[HSE06 on r²SCAN+rVV10 geometries] Mg/Sn co-doped rocksalt GaN with 12.5% Mg and 12.5% Sn on the cation sites, stress-free, one quasi-random Ga36Mg6Sn6N48 cell (remark: the same calculation in r2SCAN+rVV10 missed its lab check): energy relative to the wurtzite phase = 690.2 meV per formula unit
[r²SCAN] layered hexagonal (held flat) GaN with Sr on 12.5% of the cation sites and Sn on 12.5% of the cation sites, stress-free, one quasi-random Ga36Sr6Sn6N48 cell (remark: not checked against measurements): energy relative to the wurtzite phase = 388.5 meV per formula unit
[PBEsol] Mg/Hf co-doped rocksalt AlN with 25% Mg and 25% Hf on the cation sites, stress-free, one quasi-random Al24Mg12Hf12N48 cell (remark: the same calculation in r2SCAN+rVV10 missed its lab check): energy relative to the wurtzite phase = 31.0 meV per formula unit
[r²SCAN+rVV10] ZB AlN containing 8.33% antimony (cation basis), stress-free, one quasi-random Al44Sb4N48 cell (remark: not checked against measurements): energy relative to the wurtzite phase = 32.3 meV per formula unit
[PBEsol] B3-type AlN with cation-site occupancies of 25% Be and 25% Ti, stress-free, one quasi-random Al24Be12Ti12N48 cell (remark: not checked against measurements): energy relative to the wurtzite phase = 70.8 meV per formula unit
[HSE06 on r²SCAN+rVV10 geometries] ZB ZnS containing 4.17% cadmium (cation basis), stress-free, one quasi-random Zn46Cd2S48 cell (remark: not checked against measurements): energy relative to the wurtzite phase = -3.0 meV per formula unit